| crystal | symmetry | method | result |
|---|---|---|---|
| orthorhombic ordered LaSe0.75S0.25 | Cmmm | r²SCAN+rVV10 | average La Bader charge 1.54 e; average Se Bader charge -1.51 e; average S Bader charge -1.64 e |
| monoclinic Zn3Ta2Hf4C3 | C2/c | r²SCAN | average Hf Bader charge 1.68 e; average Ta Bader charge 1.30 e; average Zn Bader charge -0.94 e; average C Bader charge -2.17 e |
| triclinic C14H13Cl2NO4 | P-1 | r²SCAN+rVV10 | average C Bader charge 0.30 e; average H Bader charge 0.16 e; average O Bader charge -1.17 e; average N Bader charge -1.02 e; average Cl Bader charge -0.24 e |
| cubic InAgYCa | F-43m | r²SCAN | average Ca Bader charge 1.34 e; average Y Bader charge 1.53 e; average Ag Bader charge -1.26 e; average In Bader charge -1.61 e |
| tetragonal Cu2La2AsO2S | P4mm | r²SCAN | average La Bader charge 2.02 e; average Cu Bader charge 0.32 e; average As Bader charge -0.88 e; average O Bader charge -1.34 e; average S Bader charge -1.13 e |
| cubic AuSb | Fm-3m | r²SCAN | average Au Bader charge -0.57 e; average Sb Bader charge 0.57 e |
| CaMgSi2O6 | C2/c | r²SCAN | average Ca Bader charge 1.61 e; average Mg Bader charge 1.76 e; average Si Bader charge 3.33 e; average O Bader charge -1.67 e |
| Sr2PtCu3Ge4 | P-4m2 | r²SCAN | average Sr Bader charge 1.39 e; average Pt Bader charge -1.04 e; average Cu Bader charge -0.21 e; average Ge Bader charge -0.27 e |
| BiGaCrO5 | C2/c | r²SCAN+U | average Bi Bader charge 2.05 e; average Ga Bader charge 1.92 e; average Cr Bader charge 2.06 e; average O Bader charge -1.21 e |
| orthorhombic Co3Y2 | Cmce | r²SCAN | average Y Bader charge 1.51 e; average Co Bader charge -1.01 e |
| orthorhombic NbCa2N3 | Cmc21 | r²SCAN | average Ca Bader charge 1.48 e; average Nb Bader charge 2.29 e; average N Bader charge -1.75 e |
| orthorhombic Ca5As2OS | Cmc21 | r²SCAN | average Ca Bader charge 1.44 e; average As Bader charge -2.08 e; average O Bader charge -1.53 e; average S Bader charge -1.54 e |